Cl replacing Se (next to 3 Nb) in NbMoSe4 [P-6m2, #187] (1/16 substitution) was studied in rev-vdW-DF2, where its cell parameter a equals 3.370 Å, its lattice constant c equals 12.78 Å, its average of the 3 shortest interatomic distances from the doping site equals 2.568 Å and its relative change in volume per atom equals 0.024 %.
Hg replacing Li (site 1 of 2) in Li2BaMgAsPO8 [P3, #143] (with 16.7% mercury) was studied in DFT-PBEsol, where its cell parameter a equals 5.214 Å, its lattice constant c equals 7.184 Å, its average of the 4 shortest interatomic distances from the doping site equals 2.402 Å and its relative change in volume per atom equals 4.261 %.